Computed values

When double perovskite barium manganese tungstate (Fm-3m, No. 225) is calculated with r2SCAN with spin-orbit coupling in second variation, the μ_orb of the most magnetic atom (r2SCAN) is 0.009 Bohr magnetons.

When rubidium tetrachloromanganate(II) (I4/mmm, No. 139) is calculated with r2SCAN with spin-orbit coupling in second variation, the μ_orb of the most magnetic atom (r2SCAN) is 0.001 Bohr magnetons.

When the nickel iron tungsten nitride NiFe2WN4 (I-42m, No. 121) is calculated with r2SCAN with spin-orbit coupling in second variation, the μ_orb of the most magnetic atom (r2SCAN) is 0.028 Bohr magnetons.

We ran r2SCAN with spin-orbit coupling in second variation on NiAs-type MnSb (P63/mmc) and found that its μ_orb of the most magnetic atom (r2SCAN) is 0.033 Bohr magnetons.

We ran r2SCAN with spin-orbit coupling in second variation on the iron gold fluoride FeAuF4 (Pmna, No. 53) and found that its μ_orb of the most magnetic atom (r2SCAN) is 0.015 Bohr magnetons.